Computed values

C₃H₆N₂S [No. 14], 0.5 GPa; r2SCAN+D3(BJ); lowest ω_opt(Γ) (< 0 if imaginary): 26.87 cm⁻¹